Formula & Space group & System & Functional & Result \\
\hline
VAs2 & C2/m & (001) surface, ending in As over V & r²SCAN & outer atoms move out from slab middle (As) -0.37 Å \\
Zr3Pd4Bi2Sb2(100) slab & I-42m & 2 Pd termination above Zr3Bi2Sb2 & r²SCAN & outer atoms move out from slab middle (Pd) -0.23 Å \\
CsCl-type YMg(111) slab & - & half a plane of Mg termination above Y & r²SCAN & outer atoms move out from slab middle (Mg) -0.27 Å \\
SrSn2Se3(001) slab & Immm & SnSe termination above SrSe & r2SCAN+rVV10 & outer atoms move out from slab middle (Sn) -0.17 Å; outer atoms move out from slab middle (Se) -0.09 Å \\
palladium silicide(10-10) slab & P-62m & Pd termination above Si & r²SCAN & outer atoms move out from slab middle (Pd) -0.19 Å \\
iridium tetrafluoride(010) slab & Fdd2 & half a plane of F termination above half a plane of F and Ir & r²SCAN & outer atoms move out from slab middle (F) -0.75 Å \\
Nd2US5(001) slab & Pnma & S termination above 3 S & r²SCAN & outer atoms move out from slab middle (S) -0.06 Å \\
Cu2HgSiSeS3(010) slab & Cm & Cu termination above S & r²SCAN & outer atoms move out from slab middle (Cu) -0.69 Å \\
stannite Ag2CdSnSe4(001) slab & - & half a plane of Ag termination above 2 Se & r2SCAN+rVV10 & outer atoms move out from slab middle (Ag) -1.36 Å \\
bismuth iridate(100) slab & Fd-3m & half a plane of Bi2Ir2 termination above O & r²SCAN & outer atoms move out from slab middle (Bi) -0.27 Å; outer atoms move out from slab middle (Ir) -0.75 Å \\
Sr5Al2As6(010) slab & Pbam & half a plane of Sr termination above Sr and As & r2SCAN+rVV10 & outer atoms move out from slab middle (Sr) -0.41 Å \\
barium uranate(001) slab & Pbcm & half a plane of BaO termination above O & r²SCAN & outer atoms move out from slab middle (Ba) -0.31 Å; outer atoms move out from slab middle (O) -0.18 Å \\
Zn2SnSiAs4(110) slab & I-42m & half a plane of Zn termination above As & r²SCAN & outer atoms move out from slab middle (Zn) -0.82 Å \\
Ce3CI5(001) slab & P-1 & I termination above I and I & r²SCAN & outer atoms move out from slab middle (I) -0.08 Å \\
niocalite Ca7NbSi4O17F(010) slab & - & half a plane of O termination above O, 2 O (out of 3 O), half a plane of O and Si & r²SCAN & outer atoms move out from slab middle (O) -0.39 Å \\
BaMnAsF(100) slab & P4/nmm & BaMnAsF termination above BaMnAsF & r²SCAN & outer atoms move out from slab middle (As) -0.05 Å; outer atoms move out from slab middle (Ba) -0.10 Å; outer atoms move out from slab middle (Mn) -0.35 Å; outer atoms move out from slab middle (F) 0.09 Å \\